HSE06 ΔSCF on r2SCAN geometries run on amorphous In-Zn mixed oxide with a molar In-to-Zn ratio of 1:2, Zn atom (neighbours O at 1.94, 1.96 and 2.03 Å; H at 1.66 Å; nearest metal Zn at 2.95 Å; 1.66 Å from the defect) at an O vacancy holding one H (charge +1; as H on metal; the missing O was bonded to 4 Zn; nearest metals Zn at 1.8 Å, Zn at 1.8 Å, Zn at 2.0 Å, Zn at 2.4 Å and Zn at 3.1 Å) (remark: not checked against measurements; a learned potential made the glass; without the cell's charged background, about 0.2 eV higher per unit of positive charge) finished: Zn 2p core-level binding energy shift relative to the Zn average in the defect-free film = 0.31 eV
HSE06 ΔSCF on r2SCAN geometries run on amorphous Ga-Zn mixed oxide with a molar Ga-to-Zn ratio of 2:1, Zn atom (with a share of the trapped electrons; neighbours O at 2.00, 2.01 and 2.08 Å; nearest metal Zn at 2.39 Å; 2.55 Å from the defect) at interstitial H (charge -1; as a hydroxyl; nearest metals Ga at 2.4 Å, Zn at 2.5 Å, Zn at 3.1 Å, Ga at 3.1 Å and Zn at 3.2 Å) (remark: not checked against measurements; a learned potential made the glass; it may ionize in a larger cell; metals trap two of the electrons; without the cell's charged background, about 0.2 eV higher per unit of positive charge) finished: Zn 2p core-level binding energy shift relative to the Zn average in the defect-free film = -0.81 eV
r2SCAN ΔSCF on HSE06 geometries run on bilayer of a-Al2O3 on top of a-InGaZnO4, Zn atom (bonded to 4 O at 1.98 to 2.17 Å and 1 F at 2.19 Å; bonded to the added F; 7.0 Å into the amorphous InGaZnO4 from the other interface) at an O vacancy with added F (charge +1; 6.3 Å into the amorphous InGaZnO4 from the interface) in a stack (remark: atoms' shifts narrowly missed their lab check; one small model of the interface) finished: defect-induced shift in the Zn 2p binding energy of the same atom = 0.51 eV
HSE06 ΔSCF on r2SCAN geometries run on amorphous Ga-Zn oxide (Ga:Zn = 1:5), Zn atom (neighbours O at 1.86, 1.93, 1.97 and 2.11 Å; nearest metal Zn at 2.58 Å; 2.84 Å from the defect) at interstitial H (charge +1; as a hydroxyl; nearest metals Zn at 2.4 Å, Ga at 2.5 Å, Zn at 2.6 Å, Zn at 2.6 Å and Zn at 2.8 Å) (remark: not checked against measurements; a learned potential made the glass; includes a lasting rearrangement of the glass; without the cell's charged background, about 0.2 eV higher per unit of positive charge) finished: Zn 2p core-level binding energy shift relative to the Zn average in the defect-free film = -0.08 eV
LAK ΔSCF on r2SCAN geometries run on amorphous In-Zn oxide (In:Zn = 1:5), Zn atom (with a share of the trapped electrons; neighbours O at 2.00, 2.08 and 2.18 Å; nearest metal Zn at 2.53 Å; 1.83 Å from the defect) at an O vacancy holding one H (charge -1; as H on metal; the missing O was bonded to 4 Zn; nearest metals Zn at 1.7 Å, Zn at 1.8 Å, Zn at 1.9 Å, Zn at 2.1 Å and Zn at 3.2 Å) (remark: not checked against measurements; a learned potential made the glass; it may ionize in a larger cell; metals trap two of the electrons, and in HSE06 such forms are almost never as stable as charge +1; without the cell's charged background, about 0.2 eV higher per unit of positive charge) finished: Zn 2p core-level binding energy shift relative to the Zn average in the defect-free film = -0.38 eV
PBEsol ΔSCF on r2SCAN geometries run on sphalerite (ZnS), missing zinc atom neighboring silver incorporated on the zinc sublattice, charge -1, atom: Zn with 3 S at 2.25 to 2.28 Å, 4.2 Å from the defect (remark: such values missed their lab check, which had only other elements) finished: ΔE_B(Zn 2p) relative to the perfect crystal = 0.37 eV
r2SCAN ΔSCF run on amorphous In-Ga-Zn-O (In:Ga:Zn = 1:3:6), Zn atom (with a share of the trapped electrons; neighbours O at 2.03, 2.06 and 2.07 Å; nearest metal Ga at 2.56 Å; 1.42 Å from the defect) at an O vacancy (charge 0; the missing O was bonded to 1 Ga and 3 Zn; nearest metals Zn at 1.4 Å, Ga at 1.6 Å, Zn at 2.4 Å, Zn at 2.6 Å and Zn at 3.3 Å) (remark: not checked against measurements; a learned potential made the glass; includes a lasting rearrangement of the glass) finished: Zn 2p core-level binding energy shift relative to the Zn average in the defect-free film = 0.01 eV
HSE06 ΔSCF on r2SCAN geometries run on amorphous In-Zn mixed oxide with a molar In-to-Zn ratio of 5:1, Zn atom (neighbours O at 1.92, 1.92 and 1.93 Å; H at 1.70 Å; nearest metal In at 2.97 Å; 1.7 Å from the defect) at interstitial H (charge -1; as H on metal; nearest metals Zn at 1.7 Å, In at 1.9 Å, In at 2.3 Å, In at 3.1 Å and In at 3.4 Å) (remark: not checked against measurements; a learned potential made the glass; usually not the lowest form at this charge; without the cell's charged background, about 0.2 eV higher per unit of positive charge) finished: Zn 2p core-level binding energy shift relative to the Zn average in the defect-free film = -0.28 eV
r2SCAN ΔSCF run on amorphous Ga-Zn mixed oxide with a molar Ga-to-Zn ratio of 5:1, Zn atom (neighbours O at 1.91, 1.93, 2.00 and 2.03 Å; nearest metal Ga at 2.84 Å; 2.54 Å from the defect) at an O vacancy (charge +2; the missing O was bonded to 3 Ga and 1 Zn; nearest metals Ga at 1.9 Å, Ga at 2.3 Å, Zn at 2.5 Å, Ga at 2.8 Å and Ga at 3.0 Å) (remark: not checked against measurements; a learned potential made the glass; includes a lasting rearrangement of the glass; without the cell's charged background, about 0.2 eV higher per unit of positive charge) finished: Zn 2p core-level binding energy shift relative to the Zn average in the defect-free film = -0.15 eV
HSE06 ΔSCF on r2SCAN geometries run on zinc-blende ZnSe, gold incorporated on the zinc sublattice, charge -1, atom: Zn with 4 Se at 2.41 to 2.47 Å, 4.0 Å from the defect (remark: such values missed their lab check, which had only other elements) finished: ΔE_B(Zn 2p) relative to the perfect crystal = -0.43 eV
HSE06 ΔSCF on r2SCAN geometries run on amorphous In-Ga-Zn-O (In:Ga:Zn = 2:1:3), Zn atom (with a share of the trapped electrons; neighbours O at 1.93, 2.00 and 2.01 Å; nearest metal In at 2.52 Å; 1.86 Å from the defect) at an O vacancy (charge 0; the missing O was bonded to 3 In and 1 Zn; nearest metals In at 1.7 Å, Zn at 1.9 Å, In at 2.5 Å, In at 2.6 Å and In at 3.2 Å) (remark: not checked against measurements; a learned potential made the glass; includes a lasting rearrangement of the glass) finished: Zn 2p core-level binding energy shift relative to the Zn average in the defect-free film = -0.02 eV
r2SCAN ΔSCF run on amorphous In-Ga-Zn-O (In:Ga:Zn = 3:1:1), Zn atom (neighbours O at 1.89, 1.95, 2.02 and 2.06 Å; nearest metal In at 3.03 Å; 2.35 Å from the defect) at interstitial H (charge +1; as a hydroxyl; nearest metals Zn at 2.4 Å, Zn at 2.4 Å, In at 2.7 Å, In at 2.9 Å and Ga at 3.0 Å) (remark: not checked against measurements; a learned potential made the glass; without the cell's charged background, about 0.2 eV higher per unit of positive charge) finished: Zn 2p core-level binding energy shift relative to the Zn average in the defect-free film = 0.29 eV